Simulation summary

Crystal & Case & Functional & As-H distance (min.) [angstrom] & d(As–N) [angstrom] \\
\hline
gaseous AsH2(hmds)⁻ & doublet, in loosely held pieces, anion of: (bis(trimethylsilyl)amino)arsine & ωB97X-D3(BJ) & 1.519 & 2.662 \\